Calculations on a neutral O interstitial (O_i) in RbHgTlCl6 (P312, #149) (supercell of 27 atoms) with HSE yield a calculated widest gap near the Fermi level of 2.911 eV and a calculated gap between filled and empty levels of 2.911 eV.

With HSE, we obtain for ZnGePAs (I2_12_12_1, #24) a calculated widest gap near the Fermi level of 1.633 eV and a calculated gap between filled and empty levels of 1.633 eV.